Task: estimate the r2SCAN on HSE06 geometries result for Be_Zr in monoclinic ZrO2 (charge -1, spin 1/2, about C1 symmetry, nucleus: Zr with 7 O at 2.03 to 2.29 Å, 4.25 Å from the atom with the most spin) (remark: this charge is never the stable one; the isotropic part is numerically unsure by about 3 MHz; the isotropic part lacks core polarization; in a test radical the isotropic part was over 25% off the all-electron value).
Answer: isotropic ⁹¹Zr hyperfine coupling a -23.4 MHz